Computed values

We ran LAK on r2SCAN geometries on an O atom (bonded to 2 In and 1 Ga; 3.63 Å from the defect) at an O vacancy holding two H (charge +2; as one H on metal and a hydroxyl; the missing O was bonded to 2 Ga and 1 Zn; nearest metals Ga at 2.0 Å, Zn at 2.1 Å, Ga at 2.5 Å, Ga at 3.1 Å and In at 3.4 Å) in InGaZnO$_4$ (amorphous) (remark: such values missed their lab check; a learned potential made the glass) and found that its ¹⁷O quadrupole coupling constant (C_Q) is 5.16 MHz.